Simulation summary

PBEsol + non-self-consistent spin-orbit coupling on rescaled r2SCAN geometries gives an unsupported (11-20) film with a thickness of 1.13 nm, made of MoP (molybdenum monophosphide) [P-6m2, #187] (7 atomic layers, with 5.6 O atoms/nm² adsorbed in an ordered layer on the top face, 300 K, current along [1-100]) (remark: not checked against measurements; functionals differ widely on its moments; run without spin, though it may be magnetic) a ballistic Landauer conductance per unit width at μ − EF = -0.2 eV of 4.50 G₀/nm, a ballistic Landauer conductance per unit width at μ − EF = -0.1 eV of 4.08 G₀/nm, a ballistic Landauer conductance per unit width at μ − EF = +0.1 eV of 3.87 G₀/nm and a ballistic Landauer conductance per unit width at μ − EF = +0.2 eV of 3.63 G₀/nm.

PBEsol on rescaled r2SCAN geometries predicts that an unsupported (001) film with a thickness of 2.98 nm, made of TiSi2 (titanium disilicide) [Fddd, #70] (with a the shortest axis and c the longest, 14 atomic layers, with 5.1 H atoms/nm² adsorbed in an ordered layer on the top face, 300 K, current along [100]) (remark: not checked against measurements) has a ballistic Landauer conductance per unit width at μ − EF = -0.2 eV of 24.1 G₀/nm, a ballistic Landauer conductance per unit width at μ − EF = -0.1 eV of 22.7 G₀/nm, a ballistic Landauer conductance per unit width at μ − EF = +0.1 eV of 19.3 G₀/nm and a ballistic Landauer conductance per unit width at μ − EF = +0.2 eV of 19.0 G₀/nm.

DFT (r2SCAN) gives an unsupported (100) film with a thickness of 0.41 nm, made of Ta2Si (ditantalum silicide) [I4/mcm, #140] (4 atomic layers, both faces Si-terminated, 300 K, current along [001]) (remark: not checked against measurements) a ballistic Landauer conductance per unit width at μ − EF = -0.2 eV of 4.78 G₀/nm, a ballistic Landauer conductance per unit width at μ − EF = -0.1 eV of 4.62 G₀/nm, a ballistic Landauer conductance per unit width at μ − EF = +0.1 eV of 3.76 G₀/nm and a ballistic Landauer conductance per unit width at μ − EF = +0.2 eV of 3.84 G₀/nm.

PBEsol on rescaled r2SCAN geometries predicts that an unsupported (10-11) film with a thickness of 0.67 nm, made of Ti (titanium) [P6_3/mmc, #194] (6 atomic layers, both faces Ti-terminated and cut 0.37 Å above the next layer, 300 K, current along [1-210]) (remark: not checked against measurements; functionals differ widely on its moments) has a ballistic Landauer conductance per unit width at μ − EF = -0.2 eV of 4.75 G₀/nm, a ballistic Landauer conductance per unit width at μ − EF = -0.1 eV of 3.99 G₀/nm, a ballistic Landauer conductance per unit width at μ − EF = +0.1 eV of 5.03 G₀/nm and a ballistic Landauer conductance per unit width at μ − EF = +0.2 eV of 5.90 G₀/nm.

PBEsol + non-self-consistent spin-orbit coupling on rescaled r2SCAN geometries predicts that an unsupported (111) film with a thickness of 1.93 nm, made of TaC (tantalum monocarbide) [Fm-3m, #225] (15 atomic layers, both faces Ta-terminated, 300 K, current along [10-1]) (remark: not checked against measurements) has a ballistic conductance divided by width (Gb/W) of 13.7 G₀/nm, a Sharvin conductance per unit cross section GSh/A of 0.551 ×10¹⁵ S/m², a ballistic conductance per unit area normalised by its bulk value of 0.510 and a relative conductivity σ/σ_bulk (constant-τ approximation, same τ for both) of 0.257.

PBEsol + non-self-consistent spin-orbit coupling on rescaled r2SCAN geometries gives a free-standing 0.83 nm thick (101) film of Al3Zr [I4/mmm] (D023 structure, 17 atomic layers, both faces Al-terminated and cut 0.49 Å above the next Al layer, 300 K, current along [010]) (remark: not checked against measurements) a ballistic conductance divided by width (Gb/W) of 4.12 G₀/nm, a Sharvin conductance per unit cross section GSh/A of 0.387 ×10¹⁵ S/m², a ballistic conductance per unit area normalised by its bulk value of 0.876 and a relative conductivity σ/σ_bulk (constant-τ approximation, same τ for both) of 0.399.

DFT (r2SCAN) predicts that an unsupported (001) film with a thickness of 1.17 nm, made of TaAs (tantalum monoarsenide) [I4_1md, #109] (8 atomic layers, unlike faces with the top one Ta-terminated, with 8.4 H atoms/nm² adsorbed in an ordered layer on the top face, 300 K, current along the less conductive in-plane <100> axis) (remark: not checked against measurements) has a ballistic Landauer conductance per unit width at μ − EF = -0.2 eV of 4.24 G₀/nm, a ballistic Landauer conductance per unit width at μ − EF = -0.1 eV of 4.03 G₀/nm, a ballistic Landauer conductance per unit width at μ − EF = +0.1 eV of 3.60 G₀/nm and a ballistic Landauer conductance per unit width at μ − EF = +0.2 eV of 2.71 G₀/nm.

PBEsol on rescaled r2SCAN geometries predicts that an unsupported (10-10) film with a thickness of 0.83 nm, made of Al3Ir [P6_3/mmc, #194] (7 atomic layers, both faces Al-terminated, 300 K, current along [1-210]) (remark: not checked against measurements) has a ballistic Landauer conductance per unit width at μ − EF = -0.2 eV of 4.72 G₀/nm, a ballistic Landauer conductance per unit width at μ − EF = -0.1 eV of 4.27 G₀/nm, a ballistic Landauer conductance per unit width at μ − EF = +0.1 eV of 3.14 G₀/nm and a ballistic Landauer conductance per unit width at μ − EF = +0.2 eV of 3.86 G₀/nm.

DFT (r2SCAN) predicts that an unsupported (110) film with a thickness of 1.78 nm, made of ZrN (zirconium mononitride) [Fm-3m, #225] (11 atomic layers, 300 K, current along [1-10]) (remark: not checked against measurements; magnetic here, unlike the bulk, perhaps spuriously) has a ballistic Landauer conductance per unit width at μ − EF = -0.2 eV of 17.5 G₀/nm, a ballistic Landauer conductance per unit width at μ − EF = -0.1 eV of 18.0 G₀/nm, a ballistic Landauer conductance per unit width at μ − EF = +0.1 eV of 19.5 G₀/nm and a ballistic Landauer conductance per unit width at μ − EF = +0.2 eV of 18.6 G₀/nm.

PBEsol on rescaled r2SCAN geometries predicts that an unsupported (010) film with a thickness of 0.52 nm, made of PdSi (palladium monosilicide) [Pnma, #62] (3 atomic layers, 300 K, current along [001]) (remark: not checked against measurements) has a ballistic conductance divided by width (Gb/W) of 3.56 G₀/nm, a Sharvin conductance per unit cross section GSh/A of 0.536 ×10¹⁵ S/m², a ballistic conductance per unit area normalised by its bulk value of 1.16 and a relative conductivity σ/σ_bulk (constant-τ approximation, same τ for both) of 0.786.

RPBE on rescaled r2SCAN geometries gives an unsupported (111) film with a thickness of 0.39 nm, made of HfN (hafnium mononitride) [Fm-3m, #225] (3 atomic layers, both faces Hf-terminated, 300 K, current along [10-1]) (remark: not checked against measurements) a ballistic conductance divided by width (Gb/W) of 5.48 G₀/nm, a Sharvin conductance per unit cross section GSh/A of 1.08 ×10¹⁵ S/m², a ballistic conductance per unit area normalised by its bulk value of 0.952, a relative conductivity σ/σ_bulk (constant-τ approximation, same τ for both) of 0.475 and a majority-spin fraction of the ballistic conductance of 24 %.

r2SCAN on rescaled PBEsol geometries predicts that a free-standing 0.79 nm thick (0001) film of Co [P63/mmc] (4 atomic layers, with 9.6 N atoms/nm² adsorbed in an ordered layer on the top face, 300 K, current along [1-100]) (remark: not checked against measurements; a lower magnetic state may have been missed) has a ballistic conductance divided by width (Gb/W) of 8.86 G₀/nm, a Sharvin conductance per unit cross section GSh/A of 0.858 ×10¹⁵ S/m², a ballistic conductance per unit area normalised by its bulk value of 0.834, a relative conductivity σ/σ_bulk (constant-τ approximation, same τ for both) of 0.511, a majority-spin fraction of the ballistic conductance of 44 % and a ballistic conductance normalized to the clean-film value in the same crystallographic direction of 0.856.

DFT (r2SCAN) gives a free-standing 1.39 nm thick (111) film of TiAl [P4/mmm] (indices of the four-atom cell, 6 atomic layers, 300 K, current along [1-10]) (remark: not checked against measurements; a lower magnetic state may have been missed; magnetic here, unlike the bulk, perhaps spuriously) a ballistic conductance divided by width (Gb/W) of 8.30 G₀/nm, a Sharvin conductance per unit cross section GSh/A of 0.464 ×10¹⁵ S/m², a ballistic conductance per unit area normalised by its bulk value of 0.551, a relative conductivity σ/σ_bulk (constant-τ approximation, same τ for both) of 0.431 and a majority-spin fraction of the ballistic conductance of 43 %.